First-principles data

Task: estimate the PW6B95-D3(BJ)//ωB97X-D3(BJ) result for the gas-phase ligand exchange MoCp2Cl2 + AlH3 → MoHCpCl2 + AlH2Cp (remark: not checked against measurements; a lower saddle may exist).
Answer: H(TS) − H(separated reactants) at 298 K for triplet step 1 of 2 15.1 kJ mol⁻¹

Task: estimate the PBE0-D3(BJ)/SMD//B3LYP-D4 result for the reaction NH2OH + GeH(OH)(GeH3)2 → GeH(OH)(GeH3)(ONH2) + GeH4 in aqueous solution (pure water as a continuum only, non-dissociated solutes at 1 mol/L) (remark: checked against only a few measurements).
Answer: Gibbs free energy of reaction at 25 °C 4.4 kJ mol⁻¹

Task: estimate the BEEF-vdW on rev-vdW-DF2 geometries result for an ordered monolayer of the sulfonic acid C18H38O3S (R-SO3H → RSO3* + H*, R = octadecyl, H* on a surface anion) on bare α-Al2O3(1-102) (remark: this kind of calculation missed its lab check).
Answer: coverage Γ with the lowest energy per adsorbed molecule (2.74 or 4.11) 2.74 molecules/nm²

Task: estimate the HSE06//r²SCAN+rVV10 result for O-covered buckled-dimer Si0.5Ge0.5(100)-p(2×2) (9.8 O per nm², starting from the bare surface) (1.23 nm² surface cell) (remark: a rebuilt layer, which a real surface needn't reach; one random arrangement of the alloy; r2SCAN+rVV10 missed its lab check on level shifts).
Answer: vacuum level shift relative to the unmodified surface, referenced to the electrostatic potential deep in the slab -0.60 eV

Q: What does ωB97M-V/SMD//B3LYP-D4 give for the NH3-promoted aqueous-phase hydrolysis of the Si-N linkage in the Si(CH3)2(NH2)-NHSiH3 cluster representing SiCN (extra explicit waters: 3, etchant: 1 M, mechanism: associative) (remark: this method missed its lab check; the change with temperature is unreliable; ωB97M-V's Si-N barriers are far below those from measured etch rates)?
A: The maximum Gibbs energy rise from the reactants or any minimum to a later transition state at 80 °C is 98.8 kJ mol⁻¹ and the log10 of the per-bond transition state theory rate in s⁻¹ at 80 °C in 1 M etchant is -1.8.

Q: What does RPBE give for Sb substituting for Si at the coincidence interface of Si-terminated CoSi2(111) with bcc Ta(110) (A = 1.22 nm² per solute, coincidence lattice of 5:8 surface meshes, azimuthal rotation 24.7°, Ta strained by 0.5% and -1.5%) (remark: not checked against measurements; an idealized interface, with no sites tried inside the Ta)?
A: The energy change on moving the solute from a substitutional site in bulk CoSi2 to the most stable segregation site is -0.01 eV.

Q: What does DFT (r2SCAN) give for an excess Co atom in non-crystalline Si4O5N2 (energetically preferred site of each cell, arithmetic mean over cells) (remark: not checked against measurements; a learned potential made the glass)?
A: The (+1/+2) level relative to the valence band maximum is 0.82 eV.

Task: estimate the DFT (r2SCAN) result for N on O's site next to Ta on Hf's site in monoclinic HfO2 (P21/c) (on the O site with 4 Hf neighbours at a mean 2.20 Å, net spin 0 μB at charge 0 and 1 μB at charge -1).
Answer: mass-weighted displacement ΔQ between charge states 0 and -1 1.42 amu^½ Å and maximum atomic displacement between charge states 0 and -1 0.12 Å

Q: What does hybrid DFT (HSE06) give for the (C_O–Y_Zr) defect complex in monoclinic ZrO2 (charge +2, spin 1/2, on the O site with 3 Zr at a mean 2.09 Å, about C1 symmetry, nucleus: Zr with 6 O at 2.04 to 2.32 Å and 1 C at 2.54 Å, 2.54 Å from the atom with the most spin)?
A: The Voronoi atomic spin population ρ is 0.060 electrons, the s-projected spin magnetization within the atom's PAW sphere is 0.010 electrons, the atomic p spin population ρp (PAW sphere) is 0.004 electrons, the integrated d spin density inside the atomic PAW sphere is 0.035 electrons and the f-projected spin magnetization within the atom's PAW sphere is 0.001 electrons.

Task: estimate the DFT (r2SCAN) result for Ru solute in Ni2Al3 intermetallic (P-3m1, No. 164) (chemical-potential range limited by precipitation of the pure elements or by vacancies forming spontaneously, without other compounds as competing phases) (remark: this method missed its lab check; this route is in doubt).
Answer: Ni-rich equilibrium activation enthalpy of diffusion via V_Ni, with its most stable site as the zero of energy 4.61 eV, activation energy for Al-vacancy-mediated diffusion at equilibrium under Ni-rich conditions, referenced to the most stable site 3.69 eV, activation energy for Ni-vacancy-mediated diffusion at equilibrium under Al-rich conditions, referenced to the most stable site 3.01 eV and Al-rich equilibrium activation enthalpy of diffusion via V_Al, with its most stable site as the zero of energy 7.42 eV

Task: estimate the DFT (r2SCAN) result for an O atom (bonded to 2 In, 1 Ga and 1 Zn; 2.83 Å from the defect) at interstitial H (charge +1; as a hydroxyl; nearest metals Ga at 2.5 Å, In at 2.5 Å, Ga at 2.8 Å, Zn at 2.9 Å and In at 2.9 Å) in amorphous 2:1:3 indium-gallium-zinc oxide (remark: not checked against measurements; a learned potential made the glass; without the cell's charged background, about 0.2 eV higher per unit of positive charge; with the core hole its sign may differ).
Answer: O 1s XPS binding energy shift (initial-state approximation) referenced to the mean of all O sites in the defect-free film 0.41 eV and initial-state O 1s core-level shift (CLS) from the same atom's binding energy in the pristine structure 0.05 eV

Q: What does ωB97M-V/SMD//B3LYP-D4 with no outer waters give for the aqueous conversion of [Mg(C6H5O2)(H2O)4]⁺ (octahedral, singlet, ligand bound by 1 phenolic O and 1 phenolic OH, protonated at coordinated phenolic O) to [Mg(C6H5O2)(H2O)5]⁺ (octahedral, singlet, ligand bound by 1 phenolic O, protonated at phenolic O) (balanced by liquid water; ligand, in any protonation state: catecholate) (remark: not checked against measurements)?
A: The standard Gibbs energy change at 25 °C is 9.2 kJ mol⁻¹.

Q: What does DFT (r2SCAN) give for Ni at the coincidence interface of Cu(111) with Ti(0001) (one solute atom per 0.66 nm², matched at 4:3 surface cells, rotated by 30°, Ti strained by -0.6% and -0.6%) (remark: this method missed its lab check; an idealized interface, with no sites tried inside the Ti; the conductor would break within itself first)?
A: The change in Griffith work of interfacial separation per solute atom (Rice-Wang, negative if embrittling), solute on the titanium fracture surface is 0.48 eV and the change in the Griffith work of interfacial separation due to the solute (solute on the Ti fracture surface) is 0.12 J m⁻².

Task: estimate the r²SCAN ΔSCF on r²SCAN+rVV10 geometries result for a surface W atom (bonded to 10 W, and to O and C of the adsorbate; 0.1 Å above the adsorbate-free surface's top heavy atom; one of 3 alike) beside the adsorbed product of the step Ni(CO)4 → Ni(CO)3* + CO* on clean W(110) surface (coverage = 0.88/nm2) (remark: its lab check passed, but had no case like this; the product may have lower forms).
Answer: binding energy of the W 4f7/2 photoemission line (zero at the Fermi level, calibrated using one measured line) 31.49 eV, binding energy offset of the tungsten 4f7/2 photoemission peak from the substrate's own peak 0.10 eV, initial-state W 4f7/2 chemical shift referenced to the substrate signal 0.26 eV and final-state component of the W 4f7/2 CLS (referenced to the substrate line) -0.16 eV

Task: estimate the harmonic transition-state theory on rev-vdW-DF2 result for the reaction Sc(N(CH3)2)2* + H* → Sc(N(CH3)2)* + HN(CH3)2* on Sc/Si-terminated ScSi(010) (axes c < a < b) (remark: this method missed its lab check on barriers; the saddle is only one stage's, and another may be higher; a lower minimum lies just before the saddle; DFT didn't follow the whole path).
Answer: log10 of the forward rate constant in site⁻¹ s⁻¹ at 200 °C and unit coverages -2.9, log10 of the forward rate constant in site⁻¹ s⁻¹ at 300 °C and unit coverages 0.2 and log10 of the forward rate constant in site⁻¹ s⁻¹ at 400 °C and unit coverages 2.4

Task: estimate the HSE06 on r²SCAN geometries result for an H atom (neighbours Ga at 1.68 Å (which has 3 O), Ga at 1.73 Å (3 O); nearest O at 2.69 and 2.82 Å) at an O vacancy holding one H (charge +1; as H on metal; the missing O was bonded to 3 Ga; nearest metals Ga at 1.6 Å, Ga at 2.2 Å, Ga at 2.7 Å, Zn at 3.2 Å and Ga at 3.5 Å) in amorphous Ga-Zn oxide (Ga:Zn = 2:1) (remark: such values missed their lab check, which had only other elements; a learned potential made the glass).
Answer: C_Q(²H) 0.064 MHz and asymmetry parameter of the nuclear quadrupole interaction 0.57

Task: estimate the transition-state theory on RPBE//r²SCAN+rVV10 result for the etch step CHF3(g) → CF (on 3 Ta) + F (on 1 Ta) + F (on 3 Ta) + H (on 1 Ta), where that H hasn't left its own atom, but only leans on the surface (CHF3 breaking its C-F bond) on Ta-terminated θ-TaN(0001) surface, free of adsorbates (0.89 nm² surface cell) (remark: not checked against measurements; a structure isn't fully relaxed; its electronic state is in doubt; the surface is metastable, as it has a lower form).
Answer: log10 of the reaction rate per free site (s⁻¹) from the gas at 1 Torr and 25 °C -17.5, log10 of the reaction rate per free site (s⁻¹) from the gas at 1 Torr and 250 °C -8.8 and log10 of the reaction rate per free site (s⁻¹) from the gas at 1 Torr and 600 °C -3.9

Q: What does hybrid DFT (HSE06) give for Mg on Hf's site next to Ta on Hf's site in HfZrO4 (Pc) (an ordered alloy, in its lowest form at each charge) (remark: not checked against measurements)?
A: The relaxation volume ΔV_rel of the -1 charge state, Fermi energy at the valence band edge is -1.8 Å3, the Ω_rel for q = -1 with EF at the conduction-band minimum is -3.5 Å3, the gradient of formation energy against tensile biaxial strain, (001) plane, charge -1, p-type limit (EF at VBM) is 49 meV/% and the dE^f/dε under [100] uniaxial tension, charge state -1, EF = EV is 25 meV/%.

Q: What does DFT (r2SCAN) give for Li_i diffusion in molybdenum carbide (MoC) (P-6m2, No. 187)?
A: The Q_Bader(Li), lowest-energy state is 0.75 e, the μ(Li) in the lowest-energy state is 0 μB, the relaxation volume Ω_rel of the lowest-energy state is 6.1 Å3, the minimum Li-C distance in the ground state is 1.77 Å and the minimum Li-Mo distance in the ground state is 2.25 Å.

Task: estimate the B2GP-PLYP-D3(BJ)//ωB97X-D3(BJ) result for gaseous Hf(NMe2)3(O2CH) (name: tris(dimethylamido)(formato)hafnium) (remark: not checked against measurements).
Answer: vertical ionization potential 7.73 eV and adiabatic IE 6.93 eV

Q: What does HSE06-D3(BJ)//r²SCAN+rVV10 give for the etch step (*Si)3Si(CH3) + HBr(g) → (*Si)2SiBr(CH3) + *SiH (HBr breaking the Si-Si back bond) on Si(111), with one CH3 on each top Si atom (1.15 nm² cell) (remark: its k-points omit Γ, so the gap may be too wide)?
A: The calculated pre-reaction bandgap of the thin slab with surface states is 1.81 eV, the highest occupied level of the slab relative to the vacuum level before reaction is -4.37 eV, the vacuum-aligned LUMO level of the starting slab is -2.56 eV, the calculated thin-slab E_gap incl. surface states after reaction and desorption of any volatile product is 1.87 eV, the vacuum-referenced energy of the slab's highest occupied state after reaction and desorption of any volatile product is -4.64 eV and the E_LUMO of the reacted slab (E_vac = 0, any gas product removed) is -2.76 eV.

Task: estimate the r²SCAN with half a core hole result for an O atom (neighbours Ga at 1.83 Å (which has 4 O), Ga at 1.86 Å (3 O), In at 2.21 Å (6 O); 2.3 Å from the defect) at an O vacancy (charge 0; the missing O was bonded to 3 Ga; nearest metals Ga at 1.6 Å, Ga at 1.7 Å, Ga at 2.4 Å, Ga at 2.8 Å and Ga at 3.2 Å) in amorphous In-Ga-Zn oxide (In:Ga:Zn = 1:4:1) (1 eV broadening, energy scale calibrated to ZnO's measured peak) (remark: not checked against measurements; a learned potential made the glass).
Answer: O K-edge absorption cross section at the 1st of 3 peaks 1.10 Mb, X-ray absorption cross-section σ at the 2nd of 3 O K-edge peaks 0.82 Mb and O K-edge XANES peak cross-section (peak 3 of 3) 0.54 Mb

Task: estimate the HSE06 ΔSCF on r²SCAN geometries result for an O atom (of a hydroxyl; neighbours Zn at 2.02 Å (which has 4 O), Zn at 2.06 Å (5 O), Zn at 2.06 Å (4 O); H at 0.975 Å; 0.97 Å from the defect) at interstitial H (charge +1; as a hydroxyl; nearest metals Zn at 2.4 Å, Zn at 2.4 Å, Zn at 2.5 Å, Zn at 2.6 Å and Zn at 2.8 Å) in gallium zinc oxide (amorphous, 1 Ga per 5 Zn) (remark: a learned potential made the glass; includes a lasting rearrangement of the glass; without the cell's charged background, about 0.2 eV higher per unit of positive charge).
Answer: core-electron binding energy shift ΔCEBE of O 1s from the O mean in the defect-free film 1.60 eV

Q: What does r²SCAN+rVV10 give for the reaction La-O + H2 → La-H + H-O of one molecule with one La-O bond in amorphous-phase La2Si2O7 (at one 2.43 Å bond picked as typical, with the attacked La bonded to 8 O, and the leaving O to 1 Si and 2 La at angles of 108° and 157° to the bond, before the molecule comes) (remark: a learned potential made the glass)?
A: The Bader atomic charge Q of the attacked lanthanum centre is 2.26 e and the Bader charge on the leaving O atom is -1.55 e.